Computed values

a-Ta<sub>2</sub>O<sub>5</sub> (4.7 OH/nm²), reaction O-H* + Ru(acac)3 → O-Ru(acac)2* + Hacac (Ru(acac)3 = tris(acetylacetonato)ruthenium), 1.27 nm² slab cell, gas phase at 10 Pa / transition-state theory on HSE06-D3(BJ)//r²SCAN+rVV10 (remark: r2SCAN+rVV10 missed its lab check on sticking probabilities; crowded by its periodic images; one patch of a glass that a learned potential made; the slab has a lower form) / log10(r<sub>net</sub> / s⁻¹) per site at 150 °C, competing reactions neglected: -7.3 / log10(r<sub>net</sub> / s⁻¹) per site at 250 °C, competing reactions neglected: -3.3 / log10(r<sub>net</sub> / s⁻¹) per site at 350 °C, competing reactions neglected: -2.1 / log10(r<sub>net</sub> / s⁻¹) per site at 450 °C, competing reactions neglected: -2.3